At the PW6B95-D3(BJ)//ωB97X-D3(BJ) level, the gas-phase reaction Ru(chd)(CO)2 + Si(OH)2(OSiH3)2 → RuH(OSi(OH)(OSiH3)2)(chd)(CO)2 (second reactant: a molecular model of a geminal silanol; surface modeled: silica; chd: 1,3-cyclohexadiene) (remark: not checked against measurements) shows a Δ‡H at 298 K (singlet PES, referenced to separated reactants) of 66.2 kJ/mol. At the rev-vdW-DF2 level, CH₃CCCCH₂* + O* -> CH₃CCCCH* + OH* on Mo (110) (remark: this method missed its lab check) shows an activation energy relative to the separately adsorbed reactants of 1.23 eV. According to rev-vdW-DF2, the reaction SiH3SiHSiH3* → SiH3SiH* + SiH3* on Si/Ti-terminated C54-TiSi2(131) (axes a < b < c) (remark: the saddle has no imaginary mode on a rigid slab; the barrier may be too low, as DFT didn't follow the whole path) has a breaking Si–Si bond length in the transition state of 2.72 Å, a q_ads(TS), net Bader charge of -1.06 e and a zero-point vibrational energy correction to the forward reaction barrier of -0.01 eV. At the ωB97X-D3(BJ) level, the transition state of the gas-phase reaction Ru(tmm)(CO)2 + Si(NH2)(OSiH3)3 → RuH(NHSi(OSiH3)3)(tmm)(CO)2 (singlet path; second reactant: a molecular model of an amino group on oxide; surface modeled: silicon oxynitride; tmm: trimethylenemethane) shows a breaking H–N bond length of 1.76 Å, a Mayer bond index of the breaking H···N bond of 0.13, a forming Ru–H bond length of 1.59 Å, a Mayer's bond order for the nascent ruthenium-hydrogen bond of 0.61, a forming Ru–N bond length of 2.13 Å and a Mayer's bond order for the nascent ruthenium-nitrogen bond of 0.54. At the r2SCAN+rVV10 level, the reaction SiHCl3 → SiHCl2* + Cl* on amorphous Al2O3 with 7.2 OH per nm² (1.11 nm² cell) (remark: not checked against measurements; a product has no bond to the surface, and might desorb; one patch of a glass that a learned potential made; other bonds change too; the slab has a lower form) shows an energy change of reaction from isolated reactants to adsorbed products of -1.16 eV. According to HSE, V_N-Mg_Si in beta-silicon nitride (charge 0, spin 1/2, on the N site with 3 Si at a mean 1.73 Å, about Cs symmetry, nucleus: Si with 3 N at 1.69 Å, 3.42 Å from the atom with the most spin) (remark: this charge is never the stable one; the isotropic part lacks core polarization) has an isotropic hyperfine constant a(²⁹Si) of -127 MHz and a silicon-29 dipolar hyperfine coupling constant (A∥ − A_iso)/2 of -18.5 MHz. According to LAK on r2SCAN geometries, an O atom (bonded to 3 In; 3.21 Å from the defect) at an O vacancy holding one H (charge +1; as H on metal; the missing O was bonded to 4 In; nearest metals In at 1.9 Å, In at 2.2 Å, In at 2.3 Å, In at 2.5 Å and In at 3.7 Å) in amorphous In2O3 (remark: such values missed their lab check; a learned potential made the glass) has a ¹⁷O NMR quadrupolar coupling parameter C_Q of 4.10 MHz. According to transition-state theory on r2SCAN+rVV10, the reaction Ru(PhEt)(Et-chd) → Ru(PhEt)* + Et-chd* (Ru(PhEt)(Et-chd) = (1-ethyl-1,4-cyclohexadiene)(ethylbenzene)ruthenium) at a full inhibitor layer of butylphosphonic acid (bound by BuPO3H2 → PC4H10O3* + ½ H2; 5.6 per nm²) on clean TiN(100) (1.78 nm² supercell, gas pressure 10 Pa) (remark: not checked against measurements; a structure isn't fully relaxed; a surface atom is drawn up, over an unknown barrier; from a constrained structure, not a true saddle; its electronic state is in doubt; with estimated vibrations) has a log₁₀ of the Arrhenius prefactor for the surface reaction starting from the adsorbed state, in s⁻¹, at 250 °C of 13.9 and a log10 of the forward rate constant from the adsorbed state (s⁻¹) at 250 °C of -90.3. At the CCSD(T)//ωB97X-D3(BJ) level, the process e⁻ + W(CO)(NO) → W(CO) + NO⁻ (dissociative attachment, gas phase) (remark: not checked against measurements; some of this molecule's thresholds have a large triples correction; spin-contaminated; a ground state's spin is unsure) shows a thermochemical threshold Eth(0 K) of 3.55 eV. At the ωB97M-V//ωB97X-D3(BJ) level, the pre-reaction complex for the gas-phase abstraction reaction ZrF₄ + CH₃ → ZrF₃ + CH₃F (in the doublet electronic state) (remark: not checked against measurements) shows an enthalpy change from the free reactants at 298 K of -18.7 kJ/mol. At the RPBE//rev-vdW-DF2 level, adsorbed AlH₃Br on Al-terminated Al₃Ti(110) (remark: the same calculation in rev-vdW-DF2 missed its lab check; some starts fell apart, so it may be short-lived) shows a formation energy, ΔE_form, using solid Al, HBr gas and H₂ gas as references of -1.53 eV. According to HSE, P on Ge's site in GeSi3 in P-4m2 (an ordered alloy) (remark: a further charge may be stable; this method missed its lab check) has a highest stable charge q of 1 e and a lowest thermodynamically stable charge state of 0.00 e.